Simulation summary

cubic HfO2 in Fm-3m, no. 225 (lattice fixed to that of NpO2) was studied in hybrid DFT (HSE06), where its calculated Eg equals 4.78 eV. Experiment gives unstrained HfO2 (phase not stated) a band gap of 5.65 eV (300 K).